formula, space group, case, method, remark, result
monoclinic Sr3Cu4Al2, C2/m, "(110) surface plane, 12.0 Å thin film", HISS, -, DOS near E_F (about ±0.2 eV) 0.482 states/eV per atom
cubic MgZrPdCu, F-43m, "(110) surface plane, 11.3 Å thin film", LDA, doubtful, DOS near E_F (about ±0.2 eV) 0.795 states/eV per atom
La2BiTe, I41/amd, "(001) surface, 9.7 Å film", WC, doubtful, DOS near E_F (about ±0.2 eV) 0.405 states/eV per atom
monoclinic ZrTe2, C2/m, "(100) surface plane, 9.5 Å thin film", HISS, -, DOS near E_F (about ±0.2 eV) 0.290 states/eV per atom
Mg2Pd2Ga3, -, "(001) film, about 12 Å thick (on the ordered crystal's own axes), with Zn for the outermost Ga", r2SCAN, doubtful, DOS near E_F (about ±0.2 eV) 0.314 states/eV per atom
AuCu3In, Imma, "(001) surface, 12.7 Å film", GAM, -, DOS near E_F (about ±0.2 eV) 0.276 states/eV per atom
HoIn3, Pm-3m, "(111) surface, 5.3 Å film", LDA (VWN), -, DOS near E_F (about ±0.2 eV) 4.758 states/eV per atom; spin polarization near E_F -88.04 %; maximum atom-resolved spin moment 3.473 μB
orthorhombic Mg2Sc3Ni2, Cmmm, "(110) surface plane, 3.6 Å thin film", HSE06, -, DOS near E_F (about ±0.2 eV) 0.597 states/eV per atom; spin polarization near E_F 3.75 %; maximum atom-resolved spin moment 0.960 μB